| Compound | Case | Method | Remark | Thermochemical reaction threshold ΔE(0 K) [eV] |
|---|---|---|---|---|
| gas-phase dissociative ionization e⁻ + GeCl4(PMe3) → GeCl3(PMe3) + Cl⁺ + 2 e⁻ | - | ωB97M-V//ωB97X-D3(BJ) | not checked against measurements | 16.21 |
| the gas-phase dissociative electron attachment e⁻ + Si(NH2)(NMe2)2 → Si(NMe2)2 + NH2⁻ | - | B2GP-PLYP-D3(BJ)//ωB97X-D3(BJ) | not checked against measurements | 1.85 |
| gas-phase negative ion formation via e⁻ + InClBr₂ → InBr₂⁻ + Cl | - | B2GP-PLYP-D3(BJ)//ωB97X-D3(BJ) | not checked against measurements | 0.23 |
| Cl⁻ formation from gaseous ScHCl₂ by electron-induced ion-pair dissociation, leaving ScHCl⁺ | - | r2SCAN-D4//ωB97X-D3(BJ) | not checked against measurements | 8.55 |
| gas-phase dissociative ionization e⁻ + GaH2Et → GaHEt⁺ + H + 2 e⁻ | - | CCSD(T)//ωB97X-D3(BJ) | not checked against measurements | 9.78 |
| fragmentation of an isolated AlH(SH) molecule into AlH⁻ and SH upon electron attachment | - | PBE0-D3(BJ)//ωB97X-D3(BJ) | not checked against measurements | 2.44 |
| gas-phase dissociative ionization e⁻ + GaHEt → GaH⁺ + C2H5 + 2 e⁻ | - | CCSD(T)//ωB97X-D3(BJ) | not checked against measurements | 9.74 |
| e + COS → O + CS+ + 2e (dissociative ionization, gas phase) | - | CCSD(T)//ωB97X-D3(BJ) | not checked against measurements | 18.15 |
| gas-phase dissociative electron attachment e⁻ + ZnMe2(NCMe) → ZnMe(NCMe)⁻ (as loosely held pieces) + CH3 | NCMe: acetonitrile | ωB97M-V//ωB97X-D3(BJ) | not checked against measurements | 2.10 |
| gas-phase dissociative ionization e⁻ + SnMe3(vinyl) → SnMe2(vinyl)⁺ + CH3 + 2 e⁻ | - | CCSD(T)//ωB97X-D3(BJ) | not checked against measurements | 9.30 |
| gas-phase ion-pair formation e⁻ + Re(O)Me → ReMe⁺ + O⁻ + e⁻ | - | B2GP-PLYP-D3(BJ)//ωB97X-D3(BJ) | not checked against measurements; includes a large, rough spin-orbit shift | 12.43 |
| gas-phase dissociative ionization e⁻ + TiCp2Cl2 → TiCp2Cl + Cl⁺ + 2 e⁻ | - | r2SCAN-D4//ωB97X-D3(BJ) | not checked against measurements | 16.35 |
| the gas-phase ion-pair formation e⁻ + C2H5F → CH2F⁺ + CH3⁻ + e⁻ | parent molecule: fluoroethane | B2GP-PLYP-D3(BJ)//ωB97X-D3(BJ) | not checked against measurements | 12.89 |
| the gas-phase dissociative electron attachment e⁻ + SiCl2(SMe) → SiCl2 + SMe⁻ | - | ωB97M-V//ωB97X-D3(BJ) | not checked against measurements | -0.04 |
| gas-phase ion-pair formation e⁻ + RhCp(CO)(N2) → RhCp(N2)⁻ + CO⁺ + e⁻ | - | r2SCAN-D4//ωB97X-D3(BJ) | not checked against measurements | 14.95 |
| O⁻ formation from gaseous MoO₂H by electron-induced ion-pair dissociation, leaving Mo(O)H⁺ | - | CCSD(T)//ωB97X-D3(BJ) | not checked against measurements; some of this molecule's thresholds have a large triples correction | 13.01 |
| the gas-phase dissociative electron attachment e⁻ + ZnHF → ZnH + F⁻ | - | PBE0-D3(BJ)//ωB97X-D3(BJ) | not checked against measurements | 2.08 |
| O⁻ formation from gaseous SbO(OH) by electron-induced ion-pair dissociation, leaving Sb(OH)⁺ | - | B2GP-PLYP-D3(BJ)//ωB97X-D3(BJ) | not checked against measurements | 11.39 |
| the gas-phase dissociative ionization e⁻ + TiOI2 → TiI2⁺ + O + 2 e⁻ | - | ωB97M-V//ωB97X-D3(BJ) | not checked against measurements; unsure, as CCSD(T) disagrees | 14.19 |
| OCH₂CF₃⁻ formation from GeCl₃(OCH₂CF₃) by gas-phase DEA with loss of neutral GeCl₃ | - | B2GP-PLYP-D3(BJ)//ωB97X-D3(BJ) | not checked against measurements | 1.24 |
| SnCl₄⁻/SnCl₄(py) DEA channel (gas phase, intact pyridine as the neutral fragment) | py: pyridine | B2GP-PLYP-D3(BJ)//ωB97X-D3(BJ) | not checked against measurements | -1.71 |
| gas-phase reaction e + InCl₃(OH₂) → H₂O⁺ + InCl₃ + 2e | - | r2SCAN-D4//ωB97X-D3(BJ) | not checked against measurements | 13.18 |
| the gas-phase ion-pair formation e⁻ + TiCpF2 → TiF2⁺ + Cp⁻ + e⁻ | - | r2SCAN-D4//ωB97X-D3(BJ) | not checked against measurements | 10.29 |
| gas-phase dissociative ionization e⁻ + Ta(O)Me2 → TaMe2⁺ + O + 2 e⁻ | - | ωB97M-V//ωB97X-D3(BJ) | not checked against measurements | 14.78 |
| the gas-phase dissociative electron attachment e⁻ + SiPh(OMe) → Si(OMe)⁻ + Ph | - | PBE0-D3(BJ)//ωB97X-D3(BJ) | not checked against measurements | 3.01 |
| gas-phase EI fragmentation PH₂(CF₃) + e⁻ → [PH(CF₃)]⁺ (rearrangement ion) + H + 2e⁻ | - | B2GP-PLYP-D3(BJ)//ωB97X-D3(BJ) | not checked against measurements | 11.75 |
| gas-phase EI fragmentation pathway PtBr(CO)₂ + e⁻ → [PtBr(CO)]⁺ + CO + 2e⁻ | - | B2GP-PLYP-D3(BJ)//ωB97X-D3(BJ) | not checked against measurements | 10.69 |
| gas-phase dissociative electron attachment e⁻ + Si(CH2tBu)Cl3 → SiCl3⁻ + CH2tBu | - | r2SCAN-D4//ωB97X-D3(BJ) | not checked against measurements | 0.80 |
| gas-phase dissociative electron attachment e⁻ + SbH2(tBu) → SbH(tBu) + H⁻ | - | ωB97M-V//ωB97X-D3(BJ) | not checked against measurements | 2.04 |
| gas-phase dissociative ionization e⁻ + Mo(EtCp)2H2 → Mo(EtCp)H2⁺ (rearranged) + EtCp + 2 e⁻ | - | PBE0-D3(BJ)//ωB97X-D3(BJ) | not checked against measurements | 11.24 |
| the gas-phase dissociative ionization e⁻ + TiEtCl → TiEt + Cl⁺ + 2 e⁻ | - | CCSD(T)//ωB97X-D3(BJ) | not checked against measurements | 18.07 |
| gas-phase dissociative electron attachment e⁻ + SnCl3(NEtMe) → SnCl2(NEtMe) + Cl⁻ | - | B2GP-PLYP-D3(BJ)//ωB97X-D3(BJ) | not checked against measurements | -0.29 |